DFT results

Formula; System; Method; Result
the transition state of the gas-phase ligand exchange MoO2I2 + Si2H6 → MoH(O)2I + SiH3SiH2I; singlet path; ωB97X-D3(BJ); "imaginary frequency ν‡ (absolute value) 210 cm⁻¹; Mo–Si bond length (additional bond between the reactants) 3.20 Å; MBO(Mo–Si) for the additional bond between reactants 1 and 2 0.21; Hirshfeld group charge Q of the atoms originating from the first reactant -0.04 e"
transition state of the gas-phase silylation Ti(N(CH3)2)2Cl2 + SiH4 → Ti(N(CH3)2)(SiH3)Cl2 + HN(CH3)2; along the singlet reaction coordinate; ωB97X-D3(BJ); "imaginary frequency ν‡ (absolute value) 1415 cm⁻¹; Ti–H bond length (additional bond between the reactants) 1.90 Å; MBO(Ti–H) for the additional bond between reactants 1 and 2 0.23; Hirshfeld group charge Q of the atoms originating from the first reactant 0.06 e"